{"compound": "C₁₀H₁₄MnN₈O₂", "space_group": "#2", "method": "r²SCAN+rVV10", "electron density of states mass [m_e]": 17, "effective density of conduction states at 300 K [per cm³]": 1.7e+21, "distance to the next conduction band of its spin [eV]": 0.02, "hole density of states mass [m_e]": 21, "effective density of valence states at 300 K [per cm³]": 2.4e+21, "distance to the next valence band of its spin [eV]": 0.10}
{"compound": "inverse perovskite Sr₃SbN", "method": "r²SCAN+rVV10", "electron density of states mass [m_e]": 0.50, "effective density of conduction states at 300 K [per cm³]": 8.8e+18, "distance to the next conduction band [eV]": 0.00, "hole mass [m_e]": 0.45, "hole density of states mass [m_e]": 0.83, "effective density of valence states at 300 K [per cm³]": 1.9e+19}